| Crystal | Symmetry | Method | Hole effective mass at 18° from the b axis [m₀] | m*h (17° off [10−1]) [m₀] |
|---|---|---|---|---|
| C14H12Cl6Si2 | P-1 | r2SCAN+rVV10 | 4.2 | 7.6 |